Simulation summary

With the Bethe-Salpeter equation for an X-ray absorption spectrum (on r2SCAN's bands), we obtain for α-CF4 [C2/c] a BSE absorption cross-section at the first C K-edge peak of 35.6 Mb.
Calculations on Rb2CN2 [C2/m, no. 12] with the Bethe-Salpeter equation for an X-ray absorption spectrum (on r2SCAN's bands) yield a BSE absorption cross-section at the first C K-edge peak of 12.4 Mb.